First-principles data

Br<sub>3</sub>CsPb in Cmcm, no. 63 by r²SCAN -> electronic dielectric permittivity ε<sub>el</sub> (r2SCAN meta-GGA) 3.94
NaGe2N3 in Cm by r²SCAN -> electronic dielectric permittivity ε<sub>el</sub> (r2SCAN meta-GGA) 4.76
CaCs<sub>2</sub>Te<sub>2</sub> in Ibam, no. 72 by r²SCAN -> electronic dielectric permittivity ε<sub>el</sub> (r2SCAN meta-GGA) 3.62
rosiaite-type O<sub>6</sub>Sb<sub>2</sub>Sr by r²SCAN -> electronic dielectric permittivity ε<sub>el</sub> (r2SCAN meta-GGA) 3.24
K2NiF4-type Ba<sub>2</sub>O<sub>4</sub>Zr by r²SCAN -> electronic dielectric permittivity ε<sub>el</sub> (r2SCAN meta-GGA) 4.15
Au<sub>2</sub>BaS<sub>4</sub>Sn in C222<sub>1</sub>, no. 20 by r²SCAN -> electronic dielectric permittivity ε<sub>el</sub> (r2SCAN meta-GGA) 6.70
CsF<sub>4</sub>O<sub>2</sub>Re in Cm, no. 8 by r²SCAN -> electronic dielectric permittivity ε<sub>el</sub> (r2SCAN meta-GGA) 2.44
Cs2P4O11 in C2 by r²SCAN -> electronic dielectric permittivity ε<sub>el</sub> (r2SCAN meta-GGA) 2.18